Relaxed structures from a DFT study of interstitial Pd at the perfect screw dislocation in Si (Fd-3m)

They can include metastable forms and reference structures, such as a clean host or a free molecule. Learned potentials proposed many of the starting structures, and made any amorphous part.

The defect in the dipole's cell (PdSi576), relaxed in r2SCAN:
577
Lattice="20.3435 -18.8596 1.9249 19.8426 18.8596 -1.9245 0 0 15.3992" pbc="T T T"
Si 28.89 9.812 -0.959
Si 13.283 8.966 -0.69
Si 26.657 9.067 -0.739
Si 13.279 6.61 -0.625
Si 15.503 9.772 -0.55
Si 24.411 13.01 -0.577
Si 17.762 5.876 -0.46
Si 24.439 5.924 -0.532
Si 19.972 9.04 -0.492
Si 22.194 9.846 -0.536
Si 15.502 12.13 -0.518
Si 22.188 12.204 -0.484
Si 19.98 6.684 -0.45
Si 17.72 12.934 -0.443
Si 17.79 3.522 -0.32
Si 17.699 15.289 -0.313
Si 19.91 16.105 -0.291
Si 13.569 -0.454 0.048
Si 15.733 0.363 -0.029
Si 39.06 0.386 0.008
Si 19.849 18.457 -0.045
Si 26.669 -0.387 0.054
Si 5.596 0.441 0.08
Si 24.642 -3.512 0.401
Si 13.503 -2.813 0.359
Si 5.486 2.785 0.358
Si 34.529 3.477 0.391
Si 28.776 0.491 0.492
Si 32.309 2.666 0.521
Si 11.318 -3.703 0.643
Si 26.862 -2.71 0.55
Si 7.718 3.508 0.608
Si 11.306 -6.022 0.717
Si 7.71 5.882 0.704
Si 29.145 -6.672 0.844
Si 30.012 6.662 0.841
Si 30.019 9.023 0.917
Si 9.054 -6.688 1.041
Si 9.925 9.014 0.973
Si 9.925 6.65 1.051
Si 31.364 -5.915 1.192
Si 27.747 3.651 1.214
Si 27.763 5.979 1.156
Si 12.163 9.754 1.195
Si 25.544 9.85 1.231
Si 31.361 -3.545 1.283
Si 14.41 5.843 1.346
Si 25.544 12.214 1.296
Si 6.763 -2.665 1.377
Si 12.204 2.677 1.351
Si 16.632 6.645 1.44
Si 23.322 6.708 1.402
Si 16.625 9.001 1.391
Si 23.317 9.065 1.371
Si 18.846 9.806 1.432
Si 14.381 12.91 1.397
Si 4.544 -3.486 1.499
Si 33.587 -2.804 1.536
Si 25.559 2.782 1.531
Si 14.425 3.485 1.493
Si 21.103 5.904 1.481
Si 18.838 12.162 1.476
Si 21.055 12.968 1.464
Si 10.286 -0.55 1.603
Si 18.912 2.735 1.638
Si 21.123 3.547 1.614
Si 21.028 15.322 1.605
Si 33.504 -0.458 1.839
Si 23.32 -0.387 1.932
Si 2.196 0.416 1.906
Si 12.406 0.353 1.883
Si 18.985 0.384 1.902
Si 25.48 0.426 1.868
Si 35.718 0.36 1.921
Si 16.779 -0.433 1.953
Si 6.676 -0.34 2.027
Si 19.157 -16.122 2.179
Si 21.368 -15.306 2.201
Si 21.276 -3.543 2.212
Si 16.831 -2.786 2.186
Si 21.347 -12.952 2.332
Si 19.087 -6.702 2.339
Si 14.618 -3.591 2.289
Si 23.485 -2.729 2.26
Si 35.659 2.705 2.265
Si 4.361 3.574 2.284
Si 16.883 -12.219 2.372
Si 23.566 -12.149 2.408
Si 16.875 -9.861 2.423
Si 23.565 -9.791 2.441
Si 19.096 -9.058 2.381
Si 14.63 -5.946 2.419
Si 21.305 -5.897 2.35
Si 14.66 -13.022 2.463
Si 25.789 -6.629 2.518
Si 10.154 -2.774 2.51
Si 12.411 -9.094 2.62
Si 25.785 -8.985 2.58
Si 12.415 -6.745 2.628
Si 28.038 -3.495 2.591
Si 31.15 3.493 2.562
Si 28.027 -5.864 2.708
Si 8.813 2.866 2.655
Si 31.15 5.855 2.696
Si 8.711 0.56 2.931
Si 28.892 9.827 2.895
Si 7.934 -5.867 3.033
Si 28.757 0.602 2.958
Si 11.059 5.847 3.044
Si 32.511 -6.757 3.114
Si 28.896 2.908 3.095
Si 26.657 6.717 3.138
Si 26.66 9.074 3.133
Si 7.946 -3.498 3.153
Si 30.249 -2.77 3.217
Si 11.062 3.481 3.184
Si 13.285 6.629 3.232
Si 13.28 8.989 3.167
Si 24.435 5.933 3.325
Si 15.505 9.778 3.3
Si 22.191 9.839 3.311
Si 15.499 12.134 3.333
Si 24.408 13 3.261
Si 17.756 5.869 3.388
Si 19.976 6.677 3.396
Si 19.97 9.034 3.355
Si 22.186 12.196 3.362
Si 17.717 12.939 3.409
Si 34.713 -3.593 3.453
Si 3.394 -2.718 3.481
Si 15.564 2.697 3.476
Si 17.78 3.512 3.527
Si 24.447 3.578 3.451
Si 17.695 15.295 3.542
Si 36.926 -2.786 3.555
Si 22.237 2.768 3.562
Si 19.906 16.107 3.564
Si 3.242 -0.378 3.82
Si 36.884 -0.433 3.793
Si 26.729 -0.34 3.762
Si 15.608 0.355 3.831
Si 22.266 0.418 3.834
Si 39.088 0.384 3.839
Si 19.838 18.457 3.832
Si 13.382 -0.46 3.931
Si 20.084 -0.405 3.86
Si 5.407 0.436 3.898
Si 32.502 0.361 3.865
Si 22.494 -16.094 4.1
Si 18.033 -15.344 4.139
Si 17.948 -3.571 4.127
Si 20.158 -2.756 4.106
Si 24.632 -3.49 4.248
Si 13.491 -2.804 4.208
Si 30.389 -0.554 4.152
Si 5.473 2.794 4.21
Si 34.522 3.489 4.25
Si 18.008 -12.988 4.276
Si 24.687 -12.933 4.336
Si 20.228 -12.181 4.267
Si 20.22 -9.824 4.308
Si 15.754 -6.727 4.332
Si 22.436 -6.661 4.301
Si 17.971 -5.926 4.257
Si 13.539 -12.24 4.434
Si 15.757 -9.083 4.364
Si 22.442 -9.019 4.351
Si 24.658 -5.853 4.398
Si 26.851 -2.67 4.371
Si 32.3 2.685 4.389
Si 26.91 -12.152 4.507
Si 13.538 -9.887 4.5
Si 26.91 -9.797 4.521
Si 11.259 -3.527 4.457
Si 7.658 3.683 4.495
Si 11.266 -5.902 4.553
Si 7.67 6.002 4.57
Si 29.147 -6.688 4.696
Si 30.015 6.661 4.686
Si 29.14 -9.046 4.768
Si 9.93 9.022 4.823
Si 30.019 9.022 4.763
Si 9.05 -6.669 4.899
Si 9.922 6.664 4.896
Si 31.399 -6.023 5.018
Si 27.788 5.923 5.029
Si 31.408 -3.702 5.087
Si 27.784 3.564 5.113
Si 12.16 9.769 5.066
Si 25.53 9.875 5.08
Si 25.53 12.228 5.15
Si 6.772 -2.697 5.198
Si 12.214 2.648 5.229
Si 14.41 5.83 5.196
Si 16.627 8.999 5.24
Si 23.312 9.069 5.222
Si 4.55 -3.503 5.336
Si 14.434 3.468 5.348
Si 21.095 5.908 5.332
Si 16.632 6.64 5.291
Si 23.313 6.712 5.255
Si 18.849 9.805 5.281
Si 18.843 12.162 5.323
Si 14.382 12.911 5.253
Si 21.063 12.971 5.312
Si 33.594 -2.812 5.381
Si 25.567 2.795 5.381
Si 8.691 0.531 5.452
Si 18.906 2.737 5.487
Si 21.116 3.553 5.465
Si 21.039 15.328 5.451
Si 33.66 -0.452 5.7
Si 6.572 -0.373 5.732
Si 18.966 0.385 5.738
Si 25.628 0.448 5.677
Si 16.778 -0.434 5.762
Si 23.422 -0.373 5.765
Si 2.2 0.414 5.806
Si 35.827 0.36 5.771
Si 12.303 0.323 5.878
Si 19.167 -16.125 6.025
Si 21.378 -15.315 6.048
Si 16.825 -2.785 6.028
Si 14.615 -3.594 6.135
Si 21.283 -3.533 6.065
Si 23.495 -2.716 6.115
Si 35.676 2.702 6.105
Si 4.358 3.572 6.141
Si 21.354 -12.959 6.181
Si 16.883 -12.212 6.225
Si 19.098 -9.052 6.234
Si 19.091 -6.696 6.192
Si 21.31 -5.889 6.202
Si 14.662 -13.013 6.322
Si 23.572 -12.156 6.258
Si 16.877 -9.855 6.275
Si 23.564 -9.8 6.29
Si 14.631 -5.948 6.261
Si 12.407 -9.087 6.443
Si 25.791 -9.019 6.423
Si 12.408 -6.73 6.431
Si 25.784 -6.657 6.36
Si 28.003 -3.508 6.409
Si 8.822 2.753 6.362
Si 31.124 3.486 6.426
Si 28.008 -5.874 6.548
Si 10.164 -2.883 6.504
Si 31.135 5.855 6.549
Si 30.367 -0.589 6.646
Si 28.89 9.82 6.743
Si 10.268 -0.578 6.781
Si 7.918 -5.862 6.891
Si 30.251 -2.894 6.929
Si 11.042 5.845 6.887
Si 32.506 -6.738 7
Si 7.916 -3.497 7.032
Si 28.899 2.792 7.028
Si 11.03 3.477 7.006
Si 26.643 6.749 6.956
Si 13.283 8.966 7.012
Si 26.651 9.091 6.965
Si 13.279 6.61 7.076
Si 15.503 9.773 7.15
Si 24.412 13.008 7.124
Si 17.763 5.877 7.242
Si 24.434 5.935 7.17
Si 19.973 9.04 7.209
Si 22.195 9.846 7.165
Si 15.502 12.131 7.183
Si 22.188 12.204 7.216
Si 34.709 -3.594 7.303
Si 3.414 -2.721 7.324
Si 15.581 2.705 7.336
Si 24.446 3.58 7.302
Si 19.981 6.684 7.252
Si 17.721 12.933 7.257
Si 36.919 -2.785 7.412
Si 22.236 2.77 7.407
Si 17.791 3.523 7.383
Si 17.699 15.289 7.388
Si 19.911 16.105 7.409
Si 32.39 0.319 7.575
Si 3.372 -0.377 7.681
Si 20.08 -0.402 7.696
Si 26.623 -0.378 7.696
Si 36.878 -0.435 7.681
Si 15.735 0.364 7.676
Si 22.284 0.418 7.653
Si 39.066 0.386 7.708
Si 19.848 18.456 7.657
Si 13.571 -0.452 7.751
Si 5.597 0.44 7.781
Si 28.73 0.56 7.842
Si 22.49 -16.092 7.962
Si 18.042 -15.339 7.983
Si 17.943 -3.564 7.975
Si 20.155 -2.753 7.955
Si 18.013 -12.985 8.123
Si 20.231 -12.18 8.113
Si 22.435 -6.665 8.15
Si 17.966 -5.921 8.107
Si 24.635 -3.507 8.095
Si 13.505 -2.811 8.06
Si 5.486 2.785 8.058
Si 34.523 3.47 8.085
Si 24.689 -12.932 8.195
Si 20.222 -9.825 8.156
Si 15.752 -9.081 8.215
Si 22.443 -9.022 8.199
Si 15.747 -6.724 8.183
Si 24.657 -5.866 8.243
Si 26.852 -2.699 8.234
Si 32.303 2.648 8.205
Si 13.525 -12.228 8.285
Si 13.524 -9.863 8.347
Si 11.319 -3.701 8.343
Si 7.718 3.508 8.308
Si 26.904 -12.132 8.405
Si 26.907 -9.782 8.398
Si 11.307 -6.019 8.417
Si 7.711 5.882 8.404
Si 29.143 -6.677 8.54
Si 30.017 6.675 8.542
Si 29.143 -9.04 8.619
Si 30.023 9.033 8.617
Si 9.055 -6.682 8.742
Si 9.925 9.015 8.673
Si 9.925 6.651 8.751
Si 31.363 -5.921 8.877
Si 27.751 3.707 8.917
Si 27.762 6.021 8.857
Si 12.16 9.761 8.894
Si 25.544 9.854 8.942
Si 31.359 -3.555 8.955
Si 14.409 5.845 9.047
Si 25.544 12.217 9.003
Si 6.763 -2.665 9.078
Si 12.204 2.678 9.051
Si 16.631 6.646 9.141
Si 23.322 6.712 9.107
Si 16.625 9.003 9.091
Si 23.317 9.069 9.074
Si 18.846 9.807 9.133
Si 14.378 12.913 9.096
Si 4.545 -3.488 9.2
Si 33.583 -2.807 9.229
Si 25.574 2.806 9.227
Si 14.425 3.486 9.194
Si 21.103 5.905 9.185
Si 18.837 12.162 9.176
Si 21.055 12.968 9.165
Si 10.286 -0.55 9.303
Si 18.916 2.736 9.342
Si 21.127 3.549 9.32
Si 21.027 15.322 9.305
Si 33.489 -0.462 9.512
Si 23.357 -0.374 9.631
Si 2.196 0.415 9.607
Si 12.405 0.354 9.584
Si 18.989 0.386 9.614
Si 35.709 0.357 9.606
Si 25.527 0.451 9.569
Si 16.782 -0.431 9.66
Si 6.676 -0.34 9.727
Si 19.158 -16.122 9.879
Si 21.369 -15.307 9.901
Si 21.283 -3.537 9.912
Si 16.833 -2.784 9.888
Si 21.347 -12.952 10.032
Si 19.09 -6.7 10.039
Si 14.62 -3.588 9.991
Si 23.494 -2.72 9.961
Si 35.654 2.702 9.96
Si 4.361 3.574 9.985
Si 16.881 -12.22 10.071
Si 23.565 -12.15 10.108
Si 16.875 -9.862 10.122
Si 23.564 -9.793 10.141
Si 19.097 -9.057 10.081
Si 14.633 -5.943 10.12
Si 21.309 -5.892 10.051
Si 14.657 -13.025 10.16
Si 25.786 -6.634 10.214
Si 10.155 -2.773 10.211
Si 31.163 3.488 10.246
Si 12.415 -9.088 10.32
Si 25.783 -8.988 10.278
Si 12.418 -6.74 10.329
Si 28.023 -3.507 10.274
Si 28.835 0.585 10.31
Si 28.021 -5.872 10.402
Si 8.813 2.867 10.355
Si 31.157 5.851 10.39
Si 8.71 0.561 10.631
Si 28.894 9.827 10.598
Si 7.934 -5.866 10.735
Si 28.918 2.87 10.737
Si 11.058 5.849 10.744
Si 32.506 -6.748 10.812
Si 26.664 9.07 10.844
Si 7.946 -3.497 10.854
Si 30.237 -2.803 10.875
Si 11.061 3.482 10.883
Si 13.283 6.634 10.932
Si 26.665 6.709 10.854
Si 13.277 8.996 10.868
Si 24.439 5.934 11.028
Si 15.503 9.781 11
Si 22.19 9.839 11.014
Si 15.496 12.137 11.032
Si 24.407 13.001 10.965
Si 17.756 5.87 11.089
Si 19.975 6.678 11.098
Si 19.969 9.035 11.056
Si 22.186 12.197 11.064
Si 17.715 12.941 11.108
Si 34.709 -3.59 11.15
Si 3.394 -2.719 11.182
Si 15.564 2.698 11.176
Si 17.78 3.513 11.227
Si 24.458 3.58 11.153
Si 17.691 15.297 11.241
Si 36.921 -2.785 11.253
Si 22.248 2.767 11.264
Si 19.903 16.108 11.264
Si 26.857 -0.335 11.429
Si 3.241 -0.378 11.521
Si 36.869 -0.432 11.489
Si 15.605 0.356 11.532
Si 22.304 0.417 11.542
Si 39.077 0.384 11.537
Si 19.832 18.458 11.53
Si 30.379 -0.554 11.575
Si 13.38 -0.46 11.632
Si 20.111 -0.402 11.565
Si 5.406 0.436 11.598
Si 32.5 0.351 11.553
Si 22.494 -16.094 11.8
Si 18.029 -15.346 11.837
Si 17.954 -3.569 11.827
Si 20.165 -2.754 11.807
Si 24.647 -3.485 11.944
Si 13.49 -2.804 11.909
Si 5.473 2.794 11.91
Si 34.516 3.483 11.947
Si 18.006 -12.989 11.975
Si 24.688 -12.932 12.035
Si 20.227 -12.181 11.967
Si 20.221 -9.823 12.008
Si 15.757 -6.726 12.032
Si 22.441 -6.657 12
Si 17.975 -5.924 11.957
Si 13.542 -12.239 12.131
Si 15.759 -9.082 12.063
Si 22.444 -9.017 12.051
Si 24.665 -5.849 12.097
Si 26.871 -2.663 12.068
Si 32.294 2.674 12.083
Si 26.91 -12.151 12.207
Si 13.541 -9.887 12.198
Si 26.911 -9.796 12.22
Si 11.258 -3.527 12.157
Si 7.658 3.684 12.195
Si 11.266 -5.901 12.254
Si 7.67 6.003 12.27
Si 29.145 -6.684 12.395
Si 30.023 6.647 12.385
Si 29.14 -9.043 12.467
Si 9.929 9.026 12.524
Si 30.02 9.011 12.462
Si 9.05 -6.669 12.601
Si 9.922 6.667 12.596
Si 31.395 -6.007 12.718
Si 27.813 5.865 12.726
Si 31.4 -3.681 12.779
Si 27.823 3.473 12.808
Si 12.158 9.779 12.767
Si 25.531 9.87 12.785
Si 6.772 -2.696 12.898
Si 12.214 2.648 12.928
Si 14.408 5.831 12.894
Si 16.625 9 12.939
Si 23.312 9.067 12.924
Si 25.531 12.225 12.853
Si 4.55 -3.502 13.038
Si 14.433 3.469 13.047
Si 21.096 5.907 13.032
Si 16.63 6.641 12.99
Si 23.314 6.71 12.956
Si 18.847 9.806 12.981
Si 18.841 12.164 13.022
Si 14.38 12.914 12.954
Si 21.061 12.973 13.012
Si 33.59 -2.809 13.08
Pd 28.882 0.445 13.111
Si 25.582 2.785 13.079
Si 21.038 15.329 13.15
Si 8.69 0.531 13.152
Si 18.908 2.736 13.185
Si 21.119 3.552 13.163
Si 33.636 -0.452 13.406
Si 6.571 -0.372 13.432
Si 18.971 0.384 13.433
Si 25.732 0.445 13.379
Si 16.781 -0.435 13.459
Si 23.489 -0.376 13.467
Si 2.196 0.415 13.505
Si 35.81 0.359 13.47
Si 12.3 0.323 13.577
Si 19.163 -16.125 13.724
Si 21.375 -15.315 13.747
Si 16.825 -2.786 13.727
Si 14.615 -3.595 13.834
Si 21.294 -3.53 13.764
Si 23.513 -2.719 13.816
Si 35.671 2.701 13.805
Si 4.357 3.573 13.84
Si 21.353 -12.959 13.88
Si 16.882 -12.214 13.924
Si 19.099 -9.051 13.933
Si 19.094 -6.695 13.892
Si 21.314 -5.887 13.902
Si 14.66 -13.018 14.021
Si 23.572 -12.156 13.958
Si 16.877 -9.856 13.975
Si 23.566 -9.799 13.99
Si 14.631 -5.95 13.96
Si 12.407 -9.092 14.142
Si 25.793 -9.016 14.123
Si 12.408 -6.734 14.13
Si 25.788 -6.654 14.061
Si 28.012 -3.5 14.114
Si 8.822 2.754 14.061
Si 31.124 3.464 14.128
Si 10.163 -2.884 14.203
Si 28.012 -5.867 14.25
Si 31.135 5.838 14.252
Si 10.266 -0.578 14.481
Si 7.917 -5.863 14.592
Si 30.262 -2.894 14.643
Si 30.368 -0.588 14.633
Si 11.042 5.845 14.586
Si 26.656 6.715 14.648
Si 32.501 -6.725 14.703
Si 7.916 -3.498 14.732
Si 11.03 3.477 14.705
Si 28.939 2.666 14.755
Si 34.705 -3.592 15.004
Si 3.413 -2.719 15.024
Si 15.58 2.705 15.033
Si 24.449 3.568 14.999
Si 36.916 -2.783 15.112
Si 22.237 2.765 15.103
Si 32.421 0.341 15.317
Si 22.297 0.412 15.336
Si 3.371 -0.376 15.379
Si 20.087 -0.404 15.385
Si 36.87 -0.433 15.38
Si 22.488 -16.092 15.661
Si 18.038 -15.341 15.683
Si 17.944 -3.566 15.673
Si 20.156 -2.755 15.651
Si 18.012 -12.987 15.822
Si 20.23 -12.181 15.812
Si 17.965 -5.922 15.806
Si 24.689 -12.931 15.895
Si 20.222 -9.826 15.856
Si 15.75 -9.084 15.914
Si 22.443 -9.023 15.899
Si 15.745 -6.727 15.882
Si 22.436 -6.667 15.85
Si 24.658 -5.869 15.945
Si 13.524 -12.236 15.985
Si 13.522 -9.87 16.046
Si 26.905 -12.13 16.105
Si 26.908 -9.78 16.098
Si 29.144 -9.036 16.32
